Computed values

| compound | case | theory | remark | transition level above valence band of Ge (+1/0) [eV] | transition level below conduction band of Ge (+1/0) [eV] | transition level above valence band of amorphous GeO2 (+1/0) [eV] | transition level below conduction band of amorphous GeO2 (+1/0) [eV] |
|---|---|---|---|---|---|---|---|
| Ge dangling bond back-bonded to three Ge atoms near the GeO₂/Ge(001) interface | 1.5 Å from interface 2 on the Ge side | HSE06 | one site in one model; one charge is only metastable; this method failed its lab check on Si and SiC | -0.50 | 1.16 | 2.67 | 2.51 |